reaction H2* → 2 H* on Ni/Si-terminated NiSi(111) precovered with 10.4 Si per nm², in-plane cell area 1.16 nm²; harmonic transition-state theory on rev-vdW-DF2 (remark: this method missed its lab check on clean surfaces' barriers); log10 of the forward rate constant in s⁻¹ (200 °C): 6.6; log10 of the forward rate constant in s⁻¹ (300 °C): 7.2; log10 of the forward rate constant in s⁻¹ (400 °C): 7.6; log10 of the backward rate constant in s⁻¹ (300 °C, per site at unit coverages): -0.8; log10 of the reaction probability per collision from the gas (300 °C): -4.4
the reaction CH2CC* → CH2* + C2* on Mo(111); harmonic transition-state theory on r2SCAN+rVV10//rev-vdW-DF2 (remark: the same calculation in rev-vdW-DF2 missed its lab check on barriers); log10 of the forward rate constant in s⁻¹ (200 °C): 5.2; log10 of the forward rate constant in s⁻¹ (300 °C): 6.6; log10 of the forward rate constant in s⁻¹ (400 °C): 7.5; log10 of the backward rate constant in s⁻¹ (300 °C, per site at unit coverages): 4.4
H elimination from adsorbed cyclo[C(CH$_2$CH$_3$)CH$_2$CH$_2$CH$_2$CH] to adsorbed cyclo[C(CH$_2$CH$_3$)CH$_2$CH$_2$CHCH] plus adsorbed H on the Si-terminated CoSi$_2$(111) surface; harmonic transition-state theory on RPBE//rev-vdW-DF2 (remark: the reactant is unbound in this method, so this means little); log10 of the forward rate constant in s⁻¹ (200 °C): 1.3; log10 of the forward rate constant in s⁻¹ (300 °C): 3.1; log10 of the forward rate constant in s⁻¹ (400 °C): 4.5
the reaction Si2H6* + Cl* → SiH3SiH2* + HCl* on Si-terminated ZrSi2(021) (axes c < a < b); harmonic transition-state theory on rev-vdW-DF2 (remark: this method missed its lab check on barriers; a pose with a barely broken bond is lower); log10 of the forward rate constant in s⁻¹ (200 °C, per site at unit coverages): -2.5; log10 of the forward rate constant in s⁻¹ (300 °C, per site at unit coverages): 0.3; log10 of the forward rate constant in s⁻¹ (400 °C, per site at unit coverages): 2.2
the reaction Al(acac)I2* → Al(acac)I* + I* on Al/Co-terminated CoAl(110), acac: acetylacetonate; harmonic transition-state theory on rev-vdW-DF2 (remark: this method missed its lab check on barriers; an adsorbate has partly split; the barrier may be far too high, as the path may not begin at the reactant's lowest pose); log10 of the forward rate constant in s⁻¹ (200 °C): 0.9; log10 of the forward rate constant in s⁻¹ (300 °C): 2.7; log10 of the forward rate constant in s⁻¹ (400 °C): 3.9
the reaction Al(C2H5)Br2* → Al(C2H5)Br* + Br* on Al-terminated Al3Ti(110); harmonic transition-state theory on r2SCAN+rVV10//rev-vdW-DF2 (remark: the same calculation in rev-vdW-DF2 missed its lab check on barriers); log10 of the forward rate constant in s⁻¹ (200 °C): 11.3; log10 of the forward rate constant in s⁻¹ (300 °C): 11.5; log10 of the forward rate constant in s⁻¹ (400 °C): 11.7; log10 of the backward rate constant in s⁻¹ (300 °C, per site at unit coverages): 12.1; log10 of the reaction probability per collision from the gas (300 °C): 0.0
reaction Rh(Me-amd)(CO)* → Rh(Me-amd)* + CO* on Rh(111), Me-amd: N,N'-dimethylacetamidinate; harmonic transition-state theory on RPBE//rev-vdW-DF2 (remark: an earlier saddle may be higher); log10 of the forward rate constant in s⁻¹ (200 °C): 6.0; log10 of the forward rate constant in s⁻¹ (300 °C): 7.3; log10 of the forward rate constant in s⁻¹ (400 °C): 8.0; log10 of the backward rate constant in s⁻¹ (300 °C, per site at unit coverages): 13.1
Ti(NH$_3$)Cl$_4$(ads) → TiCl$_4$(ads) + NH$_3$(ads) on mixed-terminated (N/Ti) TiN(100); harmonic transition-state theory on RPBE//rev-vdW-DF2 (remark: only an estimate, as no saddle converged); log10 of the forward rate constant in s⁻¹ (200 °C): 8.5; log10 of the forward rate constant in s⁻¹ (300 °C): 9.6; log10 of the forward rate constant in s⁻¹ (400 °C): 10.3